First-principles data

Task: estimate the SCAN result for Hf2TaGe4Si2 (C222) (remark: doubtful: it includes the strain energy of another functional's geometry).
Answer: energy of mixing from Ta3Ge4Si2 and Hf3Ge4Si2 in the C222 structure -14.81 meV/atom